Q: What does r2SCAN+rVV10 give for bis(cyclopentadienyl)dimethylhafnium adsorbed on amorphous TiO2 with 4.1 OH per nm² (1.46 nm² cell) (remark: not checked against measurements; one patch of a glass that a learned potential made)?
A: The molecular E_ads, negative for exothermic adsorption is -1.09 eV.

Q: What does optB88-vdW//r2SCAN+rVV10 give for hexamethyldisilazane adsorbed on methylated amorphous SiO2 (a model of SiOCH), with 2.8 Si-CH3 and 1.4 OH per nm² (1.45 nm² cell) (remark: not checked against measurements; one patch of a glass that a learned potential made; the slab may have a lower form)?
A: The molecular E_ads, negative for exothermic adsorption is -1.25 eV.

Task: estimate the RPBE//r2SCAN+rVV10 result for pyrrole adsorbed on bare tungsten(110) (1.13 nm² surface unit cell) (remark: not checked against measurements).
Answer: molecular E_ads, negative for exothermic adsorption -1.01 eV

Q: What does r2SCAN+rVV10 give for tetrakis(dimethylamido)hafnium adsorbed on a full inhibitor layer of iodoethane (bound by EtI → C2H5* + I*; 2.7 per nm²), less one molecule per cell, on bare copper(111) (1.48 nm² surface unit cell) (remark: not checked against measurements)?
A: The molecular E_ads, negative for exothermic adsorption is -1.10 eV.